{"compound": "RuO4 on CO-precovered Ru(0001) (5.9 CO/nm²)", "system": "1.02 nm² surface supercell", "method": "rev-vdW-DF2", "remark": "an adsorbed state may be short-lived; it may split as it lands", "shortest ruthenium-ruthenium bond from adsorbate to surface [Å]": 2.48}